| Formula | Space group | Method | Colour CIELAB (L*) | Colour CIELAB (a*) | Colour CIELAB (b*) | Colour CIELAB (C*) |
|---|---|---|---|---|---|---|
| Ta4Mo3 | C2/m | DFT (r2SCAN) | 79 | 0.00 | 2 | 2 |
| RhPdPt | Pmmn, #59 | DFT (r2SCAN) | 91 | 0.00 | 4 | 4 |